Calculated properties

formula  symmetry  case  functional  remark  result
Mg2Si  Pnma  at 4 GPa  r2SCAN+rVV10  -  density of states within about 0.4 eV of the Fermi level 0.157 states/eV per atom
YRh2Si2  I4/mmm  -  DFT (PBEsol)  -  density of states within about 0.4 eV of the Fermi level 0.431 states/eV per atom; highest zone-centre vibration of the computed cell 455.1 cm⁻¹
FeCoSi (iron cobalt silicide)  Pnma  at 10 gigapascals  HSE06 hybrid DFT  doubtful: the cells may be in different spin or electronic states, so their differences needn't come from the stated change  density of states within about 0.4 eV of the Fermi level 0.307 states/eV per atom; spin polarisation near the Fermi level -24.54 %; largest spin moment on one atom 2.569 μB
V3WSi2C6  P3m1  P3m1 ordering, 33% unlike pairs  r2SCAN meta-GGA  doubtful: the average over energy may be far from the value at the Fermi level itself, and can even change the other way  density of states within about 0.4 eV of the Fermi level 0.460 states/eV per atom
Ti-Nb-Al compound TiNbAl6  Cmme  at 8 gigapascals  r2SCAN meta-GGA  -  density of states within about 0.4 eV of the Fermi level 0.276 states/eV per atom
VRe3Te8  R-3m  on the lattice of VMn3Te8  rev-vdW-DF2  -  density of states within about 0.4 eV of the Fermi level 0.958 states/eV per atom; spin polarisation near the Fermi level 27.58 %; largest spin moment on one atom 0.966 μB
ReWCr10  P-1  +1% biaxial strain in the (001) plane  HSEsol  -  density of states within about 0.4 eV of the Fermi level 0.492 states/eV per atom; energy relative to the unstrained cell 4.377 meV/atom; mean in-plane stress, positive in tension 5.783 GPa
Fe-Co-Mn-Pd compound Fe4Co6MnPd5  P-1  -  DFT (PBEsol)  -  density of states within about 0.4 eV of the Fermi level 1.079 states/eV per atom; spin polarisation near the Fermi level -51.63 %; largest spin moment on one atom 3.338 μB
Li2MgY3S6 (lithium magnesium yttrium sulfide)  C2/m  sheared by +2.25% between the [001] and [010] axes  r2SCAN meta-GGA  -  density of states within about 0.4 eV of the Fermi level 0.228 states/eV per atom; energy relative to the unstrained cell 1.175 meV/atom; shear stress 0.838 GPa
Ba4Ir4Ga2SiGe  I4mm  with the lattice vectors of Ca4Ir4Ga2SiGe  HISS+SOC  -  density of states within about 0.4 eV of the Fermi level 0.434 states/eV per atom
Ti-Pt-Al compound Ti2PtAl3  P6_3/mmc  -  PBEsol+SOC  -  density of states within about 0.4 eV of the Fermi level 0.960 states/eV per atom; largest spin moment on one atom 0.089 μB; largest orbital moment on one atom, in size 0.004 μB
Sr-Ca-Mg-Cu compound SrCaMg2Cu4  P4/mmm  +2% [100] uniaxial strain, lateral dimensions fixed  r2SCAN meta-GGA  -  density of states within about 0.4 eV of the Fermi level 0.410 states/eV per atom; energy relative to the unstrained cell 1.257 meV/atom; uniaxial stress, positive in tension 1.417 GPa
Y2FeCoGe4 (yttrium iron cobalt germanide)  C2  biaxially strained by +0.75% in the (001) plane  HISS  -  density of states within about 0.4 eV of the Fermi level 0.386 states/eV per atom
C12H12Br2Cl2AuN2  P-1  +2.4% uniaxial deformation along [100]  r2SCAN+rVV10  -  density of states within about 0.4 eV of the Fermi level 0.091 states/eV per atom; energy relative to the unstrained cell 0.232 meV/atom; uniaxial stress, positive in tension 0.234 GPa
Ta12RhAuSb2  Pmm2  -0.8% biaxial strain in the (001) plane  MS-B86bl  -  density of states within about 0.4 eV of the Fermi level 0.801 states/eV per atom
Pd5Ge  C2/m  -  WC  -  density of states within about 0.4 eV of the Fermi level 0.739 states/eV per atom
Ba-Pd-Ga compound BaPdGa  P2_1/c  -  HSE06 hybrid DFT  -  density of states within about 0.4 eV of the Fermi level 0.523 states/eV per atom
UTcC2 (uranium technetium carbide)  Pnma  sheared by +4.5% between the [001] and [100] axes  mBEEF  -  density of states within about 0.4 eV of the Fermi level 1.205 states/eV per atom
Sc-Ir-Co compound Sc6IrCo5  Cmmm  +4.5% [001] uniaxial strain, lateral dimensions fixed  r2SCAN meta-GGA  -  density of states within about 0.4 eV of the Fermi level 0.572 states/eV per atom; spin polarisation near the Fermi level -25.26 %; largest spin moment on one atom 1.244 μB
TaNbSe (tantalum niobium selenide)  P4mm  P4mm ordering, 27% unlike pairs  mTASK  -  density of states within about 0.4 eV of the Fermi level 0.481 states/eV per atom
Ta-Mn-In compound TaMn2In  P4/mmm  magnetic ordering: ferromagnetic  WC  -  density of states within about 0.4 eV of the Fermi level 0.926 states/eV per atom; spin polarisation near the Fermi level -37.39 %; largest spin moment on one atom 1.392 μB
Mg3Y3Hg3TlIn2  Imm2  +2.25% shear strain between [010] and [001]  HSE06 hybrid DFT  -  density of states within about 0.4 eV of the Fermi level 0.260 states/eV per atom
tantalum disulfide (TaS2)  Fmm2  input cell in Fmm2, No. 42  rVV10  -  density of states within about 0.4 eV of the Fermi level 0.651 states/eV per atom
MoWPt4Si6 (molybdenum tungsten platinum silicide)  Pm  biaxially strained by -3% in the (001) plane  optB88-vdW  -  density of states within about 0.4 eV of the Fermi level 0.226 states/eV per atom
Zr5VC6  C2/m  -1.5% biaxial strain in the (001) plane  r2SCAN meta-GGA  -  density of states within about 0.4 eV of the Fermi level 0.256 states/eV per atom; energy relative to the unstrained cell 9.505 meV/atom; mean in-plane stress, positive in tension -8.307 GPa
Co2Ni2SnGe  Pmc21  -  BEEF-vdW  -  density of states within about 0.4 eV of the Fermi level 0.889 states/eV per atom; spin polarisation near the Fermi level -32.26 %; largest spin moment on one atom 0.536 μB
Sr3CuRuO6  C2/c  -  SOGGA  -  density of states within about 0.4 eV of the Fermi level 0.398 states/eV per atom; spin polarisation near the Fermi level -20.01 %; largest spin moment on one atom 1.462 μB
BaAg2CuF8 (barium silver copper fluoride)  I-4  at 10 gigapascals  vdW-DF-C09  doubtful: the run may have ended in a false, metastable or unconverged electronic or spin state  density of states within about 0.4 eV of the Fermi level 0.367 states/eV per atom; largest spin moment on one atom 0.000 μB
In-Mn-Pt compound In5MnPt6  Immm  -  optB88-vdW  -  density of states within about 0.4 eV of the Fermi level 0.416 states/eV per atom; spin polarisation near the Fermi level -6.55 %; largest spin moment on one atom 3.879 μB
Sr2Mg2ZnAu3Al4  Cm  -  MS-B86bl  doubtful  density of states within about 0.4 eV of the Fermi level 0.352 states/eV per atom
Fe5Pd6Ge (iron palladium germanide)  Immm  -  r2SCAN meta-GGA  -  density of states within about 0.4 eV of the Fermi level 0.627 states/eV per atom; spin polarisation near the Fermi level -60.56 %; largest spin moment on one atom 3.237 μB
AlBNSb  P3m1  -  DFT-LDA  -  density of states within about 0.4 eV of the Fermi level 0.157 states/eV per atom